formula, case, functional, remark, AIE [eV]
gaseous InMe(SiCl3), name: methyl(trichlorosilyl)indium, ωB97M-V//ωB97X-D3(BJ), not checked against measurements, 6.32
gaseous SeH(OEt), name: ethoxohydridoselenium, ωB97M-V//ωB97X-D3(BJ), not checked against measurements; the ion is at best metastable, 8.53